Q: What does PBEsol give for IrCo2Ga (space group F-43m)?
A: The N(E) within ~0.2 eV of EF is 1.162 states/eV per atom, the ⟨vF⟩ is 1.947 10⁵ m/s, the spin polarisation near the Fermi level is -71.42 %, the Voigt–Reuss–Hill shear modulus is 48.08 GPa, the Hill-averaged Young's modulus is 135.0 GPa and the single-crystal elastic constant C11 is 248.0 GPa.

Task: estimate the optPBE-vdW result for the (110) surface of Ta8Ni (space group I4/mmm) (6.7 Å film).
Answer: N(E) within ~0.2 eV of EF 1.251 states/eV per atom

Task: estimate the EV93 result for the (001) surface of Ag4Cu5 (space group P-1) (17.5 Å film).
Answer: N(E) within ~0.2 eV of EF 0.303 states/eV per atom

Q: What does r2SCAN give for CoNbGe2 (space group P4/nmm)?
A: The N(E) within ~0.2 eV of EF is 0.484 states/eV per atom.